Simulation summary

Cs2TeBrF6 (space group Fm-3m, #225) was studied in optB88-vdW, where its calculated band gap equals 0.0 eV.